Computed values

| Compound | Case | Functional | Remark | Result |
|---|---|---|---|---|
| InGaZnO4 quenched into the amorphous state at 3 K ps⁻¹ | O atom (neighbours Ga at 1.82 Å (which has 4 O), Zn at 1.93 Å (5 O), In at 2.26 Å (6 O)), defect-free melt-quenched model 2, after rearrangement to a lower-energy configuration, 1 eV broadening, energies calibrated against the measured peak of ZnO | LAK with a full core hole on r2SCAN geometries | not checked against measurements; a learned potential made the glass | O K-edge XAS peak cross-section (1st of 3 peaks) 1.07 Mb; O K-edge XANES peak height (absolute cross section, 2nd of 3 peaks) 0.67 Mb; O K-edge XAS peak height (absolute cross section, 3rd of 3 peaks) 0.37 Mb |
| amorphous Ga2O3 | O atom (neighbours Ga at 1.83 Å (which has 4 O), Ga at 1.90 Å (5 O), Ga at 1.99 Å (5 O)), defect-free quenched configuration #2, spectral broadening 1 eV, measured ZnO peak used as the energy calibration standard | r2SCAN with a full core hole | not checked against measurements; a learned potential made the glass | O K-edge XAS peak cross-section (1st of 2 peaks) 1.03 Mb; O K-edge XANES peak height (absolute cross section, 2nd of 2 peaks) 1.30 Mb |
| a-In–Ga–Zn–O with cation ratio In:Ga:Zn = 1:1:2 | O atom (neighbours Ga at 1.81 Å (which has 4 O), Zn at 1.93 Å (5 O), Zn at 2.00 Å (4 O)), defect-free quenched configuration #3, spectral broadening 1 eV, measured ZnO peak used as the energy calibration standard | r2SCAN with half a core hole | not checked against measurements; a learned potential made the glass | O K-edge XAS peak cross-section (1st of 2 peaks) 1.38 Mb; O K-edge XANES peak height (absolute cross section, 2nd of 2 peaks) 0.87 Mb |
| amorphous In-Ga-Zn oxide (In:Ga:Zn = 3:1:1) | O atom (neighbours Zn at 1.99 Å (which has 4 O), In at 2.14 Å (6 O), In at 2.23 Å (6 O), In at 2.35 Å (6 O)), defect-free, quenched sample 2, 1 eV broadening, energy scale calibrated to ZnO's measured peak | r2SCAN with a full core hole | not checked against measurements; a learned potential made the glass | O K-edge XAS peak cross-section (1st of 3 peaks) 1.03 Mb; O K-edge XANES peak height (absolute cross section, 2nd of 3 peaks) 0.95 Mb; O K-edge XAS peak height (absolute cross section, 3rd of 3 peaks) 0.59 Mb |
| a-In–Ga–Zn–O with cation ratio In:Ga:Zn = 5:1:6 | O atom (neighbours Zn at 2.05 Å (which has 4 O), In at 2.08 Å (5 O), In at 2.17 Å (6 O), In at 2.18 Å (6 O)), defect-free quenched configuration #1, spectral broadening 1 eV, measured ZnO peak used as the energy calibration standard | r2SCAN with half a core hole | not checked against measurements; a learned potential made the glass | O K-edge XAS peak cross-section (1st of 2 peaks) 0.86 Mb; O K-edge XANES peak height (absolute cross section, 2nd of 2 peaks) 1.15 Mb |
| amorphous In-Ga-Zn oxide (In:Ga:Zn = 3:1:2) | O atom (neighbours Zn at 1.97 Å (which has 4 O), Zn at 1.99 Å (5 O), Zn at 2.00 Å (4 O), Ga at 2.04 Å (5 O)), defect-free, quenched sample 2, 1 eV broadening, energy scale calibrated to ZnO's measured peak | r2SCAN with half a core hole | not checked against measurements; a learned potential made the glass | O K-edge XAS peak cross-section (1st of 4 peaks) 0.94 Mb; O K-edge XANES peak height (absolute cross section, 2nd of 4 peaks) 1.03 Mb; O K-edge XAS peak height (absolute cross section, 3rd of 4 peaks) 1.11 Mb; absolute height of the 4th of 4 oxygen K-edge XAS peaks 0.49 Mb |
| a-In–Ga–Zn–O with cation ratio In:Ga:Zn = 2:1:2 | O atom (neighbours In at 2.07 Å (which has 5 O), In at 2.13 Å (5 O), In at 2.15 Å (5 O), Zn at 2.20 Å (4 O)), defect-free quenched configuration #3, spectral broadening 1 eV, measured ZnO peak used as the energy calibration standard | LAK with a full core hole on r2SCAN geometries | not checked against measurements; a learned potential made the glass | O K-edge XAS peak cross-section (1st of 3 peaks) 1.19 Mb; O K-edge XANES peak height (absolute cross section, 2nd of 3 peaks) 0.64 Mb; O K-edge XAS peak height (absolute cross section, 3rd of 3 peaks) 0.63 Mb |
| a-In–Ga–Zn–O with cation ratio In:Ga:Zn = 1:3:6 | O atom (neighbours Ga at 1.81 Å (which has 4 O), Zn at 2.03 Å (5 O), Zn at 2.03 Å (5 O), In at 2.49 Å (6 O)), defect-free quenched configuration #4, spectral broadening 1 eV, measured ZnO peak used as the energy calibration standard | r2SCAN with a full core hole | not checked against measurements; a learned potential made the glass | O K-edge XAS peak cross-section (1st of 2 peaks) 1.09 Mb; O K-edge XANES peak height (absolute cross section, 2nd of 2 peaks) 0.82 Mb |